First-principles data

Calculations on Rb2BiWO4(PO4) [Ibca] with r²SCAN yield an electronic permittivity of 3.01, an ionic permittivity of 9.73, a refractive index of 1.73, a birefringence of 0.062, a reflectance below the gap of 0.072 and an electronic polarisability of 21.8 Å³ per formula unit.

Calculations on CrMoO4F [P4/nmm] with r²SCAN+U and HSE06 (remark: has imaginary modes) yield an electronic permittivity of 3.82, a refractive index of 1.95, a birefringence of 0.311, a reflectance below the gap of 0.104, an electronic polarisability of 10.6 Å³ per formula unit and a highest polar longitudinal frequency of 1000 cm-1.

Calculations on FO4PSn [No. 62] with HSE yield an electronic permittivity of 2.64, a refractive index of 1.62, a birefringence of 0.081, a reflectance below the gap of 0.057 and an electronic polarisability of 7.56 Å³ per formula unit.

Calculations on Ba3Gd4O9 [R3] with HSE yield an electronic permittivity of 3.76, a refractive index of 1.94, a birefringence of 0.016, a reflectance below the gap of 0.102 and an electronic polarisability of 32.4 Å³ per formula unit.

With r²SCAN and r²SCAN+rVV10, we obtain for GeSe2Sr [No. 26] an electronic permittivity of 9.65, an ionic permittivity of 12.7, a refractive index of 3.11, a birefringence of 0.823, a reflectance below the gap of 0.263 and an electronic polarisability of 18.3 Å³ per formula unit.

In experiments on GaS (P63/mmc), the electronic permittivity is 6.7 (hexagonal, in the basal plane) and the refractive index is 2.715 (at 633 nm). Calculations on hexagonal gallium monosulfide with HSE yield an electronic permittivity of 5.75, a refractive index of 2.40, a birefringence of 0.327, a reflectance below the gap of 0.169 and an electronic polarisability of 6.30 Å³ per formula unit.

With r²SCAN and r²SCAN+rVV10, we obtain for Hg3(BO3)2 (mercury(II) orthoborate) [No. 167] an electronic permittivity of 4.04, an ionic permittivity of 3.42, a refractive index of 2.01, a birefringence of 0.330, a reflectance below the gap of 0.113 and an electronic polarisability of 17.5 Å³ per formula unit.

Calculations on MgInAlO4 [P4122] with HSE yield an electronic permittivity of 3.39, a refractive index of 1.84, a birefringence of 0.003, a reflectance below the gap of 0.087 and an electronic polarisability of 8.00 Å³ per formula unit.

With HSE, we obtain for CaMg2S3 [P-3m1] an electronic permittivity of 4.84, a refractive index of 2.20, a birefringence of 0.006, a reflectance below the gap of 0.140 and an electronic polarisability of 15.6 Å³ per formula unit.

With HSE, we obtain for In(TeO3)Br [P21/c] an electronic permittivity of 4.19, a refractive index of 2.05, a birefringence of 0.215, a reflectance below the gap of 0.118 and an electronic polarisability of 12.7 Å³ per formula unit.

With HSE, we obtain for the magnesium manganese selenide MgMnSe2 [No. 115] an electronic permittivity of 4.79, a refractive index of 2.19, a birefringence of 0.023, a reflectance below the gap of 0.139 and an electronic polarisability of 13.5 Å³ per formula unit.

With r²SCAN, we obtain for Mg3CdO4 [Pmn21] an electronic permittivity of 3.28, an ionic permittivity of 3.35, a refractive index of 1.81, a birefringence of 0.037, a reflectance below the gap of 0.083 and an electronic polarisability of 10.5 Å³ per formula unit.

Calculations on BaNb2O6 (barium metaniobate) [No. 51] with r²SCAN (remark: has imaginary modes) yield an electronic permittivity of 5.25, a refractive index of 2.29, a birefringence of 0.304, a reflectance below the gap of 0.154, an electronic polarisability of 17.8 Å³ per formula unit and a highest polar longitudinal frequency of 897 cm-1.

Calculations on BiAuS2 [R-3m] with r²SCAN and r²SCAN+rVV10 yield an electronic permittivity of 8.83, an ionic permittivity of 19.4, a refractive index of 2.97, a birefringence of 0.160, a reflectance below the gap of 0.246 and an electronic polarisability of 19.3 Å³ per formula unit.

Calculations on VMoO5 (vanadyl molybdate) [No. 85] with PBEsol+U yield an electronic permittivity of 4.93, an ionic permittivity of 3.49, a refractive index of 2.22, a birefringence of 0.304, a reflectance below the gap of 0.143 and an electronic polarisability of 12.9 Å³ per formula unit.

With HSE, we obtain for HgBeTe2 [I-42d] an electronic permittivity of 8.82, a refractive index of 2.97, a birefringence of 0.137, a reflectance below the gap of 0.246 and an electronic polarisability of 19.1 Å³ per formula unit.